PBEsol on r2SCAN+rVV10 geometries predicts that an isolated slab with 6 metal-atom layers built from bulk P21/c ZrO₂ in the (001) orientation (2×1 lateral cell (54 Å²), no adsorbates, 1 substitutional Hf at Zr sites, dopants in cation layer 1 from the surface) (remark: the same calculation in r2SCAN+rVV10 missed its lab check) has a segregation energy from the film's middle (negative if favorable) of 0.066 eV per Hf.